Task: estimate the HSE06 result for the point defect O_i (q = 0) in tetragonal Pd8Pt (space group I4/mmm) (27-atom cell).
Answer: density of states within about 0.4 eV of the Fermi level 1.010 states/eV per atom

Task: estimate the PBEsol result for orthorhombic As2GaIn (space group Amm2).
Answer: density of states within about 0.4 eV of the Fermi level 0.348 states/eV per atom

Q: What does HSE06 give for the point defect La_Sc in cubic Ge6Ir7Sc4 (space group Im-3m) (1 in 8)?
A: The density of states within about 0.4 eV of the Fermi level is 0.302 states/eV per atom.

Task: estimate the optPBE-vdW result for the point defect Ru_Ti (q = 0) (site 3 of 3) in tetragonal NbRu6Ta2Ti3 (space group I4mm) (24-atom cell).
Answer: density of states within about 0.4 eV of the Fermi level 0.693 states/eV per atom

Task: estimate the HSE06 result for the point defect Cd_Si in fluorite-type cobalt disilicide (space group Fm-3m) (12.5% Cd).
Answer: density of states within about 0.4 eV of the Fermi level 0.302 states/eV per atom

Task: estimate the HISS result for a neutral B interstitial in Ag6Cu5Al (space group Amm2) (36-atom cell).
Answer: density of states within about 0.4 eV of the Fermi level 0.230 states/eV per atom

Task: estimate the OFR2 result for cubic Bi2Ni3Se2 (space group I213).
Answer: density of states within about 0.4 eV of the Fermi level 0.356 states/eV per atom

Q: What does HSE06 give for the point defect Cd_In (site 3 of 6) in trigonal In3N2P (space group P3m1) (1 in 18)?
A: The density of states within about 0.4 eV of the Fermi level is 0.078 states/eV per atom.